Computed values

compound	space group	case	experiment	theory	remark	γ_surf [J/m2]
NbN (110)	I41md	7.1 Å slab	-	GGA-PBE	doubtful: it includes the strain energy of another functional's geometry	2.70
CdGeN2	P3m1	(11-20) surface, 6.6 Å film	-	GGA-PBEsol	-	0.72
RhCo (010)	Amm2	3.7 Å slab	-	GGA-PBEsol	-	2.71
Ti2CN (11-20)	R-3m	4.5 Å slab	-	PET-OMAD-S (machine-learned potential)	-	3.69
WMo2 (001)	Fmmm	20.0 Å slab	-	EAM (force field)	-	2.06
ordered In0.5Ga0.5Sb (11-20)	P3m1	6.8 Å slab	-	r²SCAN	-	0.43
BiSbTe4 (010)	C2/m	9.2 Å slab	-	r²SCAN	doubtful: it includes the strain energy of another functional's geometry	0.12
wurtzite ZnSe (10-10)	-	10.3 Å slab	ZnSe (F-43m): surface energy 0.6 J/m² ((110) face, fracture energy, fracture experiments)	DFT-LDA	doubtful: it includes the strain energy of another functional's geometry	0.47
Ru2Pt (010)	Immm	7.6 Å slab	-	BLYP	doubtful: it includes the strain energy of another functional's geometry	2.19
GeSc2SeTe3 (100)	Imm2	14.5 Å slab	-	GGA-PBE	-	0.10
ordered Ba0.5Sr0.5 (010)	Cmmm	16.8 Å slab	-	GGA-PBEsol	-	0.39
RuCo (11-20)	R-3m	6.5 Å slab	-	SevenNet-0 (machine-learned potential)	not the ground state	2.87
ordered Sn0.5Si0.5O2 (100)	P-421m	6.8 Å slab	-	rigid-ion Morse (force field)	-	1.56
MnCoSi	Pnma	(100) surface, 5.6 Å film	-	BLYP	doubtful: it includes the strain energy of another functional's geometry	1.82
pyrite-type NiS2 (001)	-	5.5 Å slab	-	r²SCAN	doubtful: it includes the strain energy of another functional's geometry	0.17
Hf2N2Se (10-11)	P-3m1	8.4 Å slab	-	r²SCAN	-	2.22